{"formula": "Pd2InSn2", "sg": "Pmmn", "xc": "r2SCAN meta-GGA", "plasma energy [eV]": 5.47, "RMS Fermi velocity [×10⁵ m/s]": 8.72, "bulk resistivity × electron mean free path [×10⁻¹⁶ Ω m²]": 15.0, "lowest plasma frequency ωp [eV]": 4.22, "highest plasma frequency ωp in any direction [eV]": 5.99, "product of bulk resistivity and mean free path (ρ0λ) along the optimal axis [×10⁻¹⁶ Ω m²]": 12.7}
{"formula": "protactinium iron boride (PaFe3B)", "sg": "Pm-3m, No. 221", "xc": "r2SCAN meta-GGA", "plasma energy [eV]": 3.55, "RMS Fermi velocity [×10⁵ m/s]": 4.68, "bulk resistivity × electron mean free path [×10⁻¹⁶ Ω m²]": 20.1, "degree of transport spin polarisation [%]": -34}
{"formula": "palladium bismuth antimonide (PdBiSb)", "sg": "P2_1/m, No. 11", "xc": "r2SCAN+rVV10", "plasma energy [eV]": 5.03, "RMS Fermi velocity [×10⁵ m/s]": 7.52, "bulk resistivity × electron mean free path [×10⁻¹⁶ Ω m²]": 15.6, "lowest plasma frequency ωp [eV]": 4.50, "highest plasma frequency ωp in any direction [eV]": 5.38, "product of bulk resistivity and mean free path (ρ0λ) along the optimal axis [×10⁻¹⁶ Ω m²]": 13.6}
{"formula": "strontium silver germanide (Sr3Ag2Ge4)", "sg": "C2/m, No. 12", "xc": "r2SCAN meta-GGA", "plasma energy [eV]": 2.94, "RMS Fermi velocity [×10⁵ m/s]": 4.41, "bulk resistivity × electron mean free path [×10⁻¹⁶ Ω m²]": 27.6, "lowest plasma frequency ωp [eV]": 1.74, "highest plasma frequency ωp in any direction [eV]": 3.80, "product of bulk resistivity and mean free path (ρ0λ) along the optimal axis [×10⁻¹⁶ Ω m²]": 17.2}
{"formula": "Sr5Ga2Sn5", "sg": "C2/m", "xc": "r2SCAN meta-GGA", "plasma energy [eV]": 2.63, "RMS Fermi velocity [×10⁵ m/s]": 4.48, "bulk resistivity × electron mean free path [×10⁻¹⁶ Ω m²]": 35.6, "lowest plasma frequency ωp [eV]": 1.07, "highest plasma frequency ωp in any direction [eV]": 3.99, "product of bulk resistivity and mean free path (ρ0λ) along the optimal axis [×10⁻¹⁶ Ω m²]": 17.3}
{"formula": "intermetallic SrNiPd2Ga4", "sg": "R-3m, No. 166", "xc": "r2SCAN meta-GGA", "plasma energy [eV]": 5.31, "RMS Fermi velocity [×10⁵ m/s]": 7.44, "bulk resistivity × electron mean free path [×10⁻¹⁶ Ω m²]": 13.9, "lowest plasma frequency ωp [eV]": 2.74, "highest plasma frequency ωp in any direction [eV]": 6.21, "product of bulk resistivity and mean free path (ρ0λ) along the optimal axis [×10⁻¹⁶ Ω m²]": 10.4}
{"formula": "strontium indium germanide (Sr2In3Ge2)", "sg": "C2/m, No. 12", "xc": "r2SCAN meta-GGA", "plasma energy [eV]": 4.14, "RMS Fermi velocity [×10⁵ m/s]": 6.53, "bulk resistivity × electron mean free path [×10⁻¹⁶ Ω m²]": 20.2, "lowest plasma frequency ωp [eV]": 3.70, "highest plasma frequency ωp in any direction [eV]": 4.38, "product of bulk resistivity and mean free path (ρ0λ) along the optimal axis [×10⁻¹⁶ Ω m²]": 18.0}
{"formula": "TaZn", "sg": "Cmme", "xc": "r2SCAN meta-GGA", "plasma energy [eV]": 5.37, "RMS Fermi velocity [×10⁵ m/s]": 7.12, "bulk resistivity × electron mean free path [×10⁻¹⁶ Ω m²]": 13.0, "lowest plasma frequency ωp [eV]": 3.84, "highest plasma frequency ωp in any direction [eV]": 6.11, "product of bulk resistivity and mean free path (ρ0λ) along the optimal axis [×10⁻¹⁶ Ω m²]": 9.64}
{"formula": "intermetallic Sc2Co3Al", "sg": "P6_3/mmc, No. 194", "xc": "r2SCAN meta-GGA", "plasma energy [eV]": 2.89, "RMS Fermi velocity [×10⁵ m/s]": 2.58, "bulk resistivity × electron mean free path [×10⁻¹⁶ Ω m²]": 18.6, "lowest plasma frequency ωp [eV]": 2.46, "highest plasma frequency ωp in any direction [eV]": 3.59, "product of bulk resistivity and mean free path (ρ0λ) along the optimal axis [×10⁻¹⁶ Ω m²]": 15.3}
{"formula": "zirconium indium antimonide (Zr6InSb2)", "sg": "P-62m, No. 189", "xc": "r2SCAN meta-GGA", "plasma energy [eV]": 2.18, "RMS Fermi velocity [×10⁵ m/s]": 3.73, "bulk resistivity × electron mean free path [×10⁻¹⁶ Ω m²]": 39.5, "lowest plasma frequency ωp [eV]": 1.52, "highest plasma frequency ωp in any direction [eV]": 3.11, "product of bulk resistivity and mean free path (ρ0λ) along the optimal axis [×10⁻¹⁶ Ω m²]": 20.0}
{"formula": "intermetallic BaInSn", "sg": "P-6m2, No. 187", "xc": "r2SCAN meta-GGA", "plasma energy [eV]": 3.80, "RMS Fermi velocity [×10⁵ m/s]": 6.33, "bulk resistivity × electron mean free path [×10⁻¹⁶ Ω m²]": 22.5, "lowest plasma frequency ωp [eV]": 2.48, "highest plasma frequency ωp in any direction [eV]": 4.31, "product of bulk resistivity and mean free path (ρ0λ) along the optimal axis [×10⁻¹⁶ Ω m²]": 18.2}
{"formula": "Sc4Nb2C3Bi3", "sg": "C2/c, No. 15", "xc": "r2SCAN meta-GGA", "plasma energy [eV]": 3.74, "RMS Fermi velocity [×10⁵ m/s]": 4.53, "bulk resistivity × electron mean free path [×10⁻¹⁶ Ω m²]": 17.7, "lowest plasma frequency ωp [eV]": 1.72, "highest plasma frequency ωp in any direction [eV]": 4.49, "product of bulk resistivity and mean free path (ρ0λ) along the optimal axis [×10⁻¹⁶ Ω m²]": 12.8}
{"formula": "La2Pd2Pt4Si", "sg": "I4/mmm", "xc": "r2SCAN meta-GGA", "plasma energy [eV]": 3.23, "RMS Fermi velocity [×10⁵ m/s]": 4.11, "bulk resistivity × electron mean free path [×10⁻¹⁶ Ω m²]": 21.9, "lowest plasma frequency ωp [eV]": 2.97, "highest plasma frequency ωp in any direction [eV]": 3.36, "product of bulk resistivity and mean free path (ρ0λ) along the optimal axis [×10⁻¹⁶ Ω m²]": 20.4}
{"formula": "lanthanum magnesium gallium oxide (La10MgGa9O30)", "sg": "P-1, No. 2", "xc": "r2SCAN meta-GGA", "plasma energy [eV]": 0.90, "RMS Fermi velocity [×10⁵ m/s]": 0.93, "bulk resistivity × electron mean free path [×10⁻¹⁶ Ω m²]": 62.1, "lowest plasma frequency ωp [eV]": 0.74, "highest plasma frequency ωp in any direction [eV]": 1.13, "product of bulk resistivity and mean free path (ρ0λ) along the optimal axis [×10⁻¹⁶ Ω m²]": 41.4}
{"formula": "intermetallic ZrRuIr2", "sg": "P4/mmm, No. 123", "xc": "r2SCAN meta-GGA", "plasma energy [eV]": 6.76, "RMS Fermi velocity [×10⁵ m/s]": 5.21, "bulk resistivity × electron mean free path [×10⁻¹⁶ Ω m²]": 6.22, "lowest plasma frequency ωp [eV]": 6.73, "highest plasma frequency ωp in any direction [eV]": 6.78, "product of bulk resistivity and mean free path (ρ0λ) along the optimal axis [×10⁻¹⁶ Ω m²]": 6.17}
{"formula": "intermetallic CaLaZn4", "sg": "F-43m, No. 216", "xc": "r2SCAN meta-GGA", "plasma energy [eV]": 4.27, "RMS Fermi velocity [×10⁵ m/s]": 5.73, "bulk resistivity × electron mean free path [×10⁻¹⁶ Ω m²]": 15.8}